Simulation summary

An O atom (bonded to 1 Ga and 2 Zn; to 2 Ga and 1 Zn without the defect; 3.73 Å from the defect) at an O vacancy (charge +2; the missing O was bonded to 2 In, 1 Ga and 1 Zn; nearest metals Ga at 2.2 Å, In at 2.3 Å, In at 2.6 Å, Zn at 3.7 Å and Zn at 3.7 Å) in low-density a-InGaZnO4 (ρ = 5.53 g/cm³) was studied in r2SCAN (remark: not checked against measurements; a learned potential made the glass; includes a lasting rearrangement of the glass; without the cell's charged background, about 0.2 eV higher per unit of positive charge; with the core hole its sign may differ), where its O 1s XPS binding energy shift (initial-state approximation) referenced to the mean of all O sites in the defect-free film equals -0.38 eV and its ΔEB(O 1s, initial state) with respect to the same site in the defect-free cell equals 0.40 eV.